Ni5HfO4(BO3)2 (space group Pnma) by r²SCAN+U => theoretical energy band gap 3.37 eV
Cs2PbSi (space group P-42c) by HSE06 => theoretical energy band gap 1.30 eV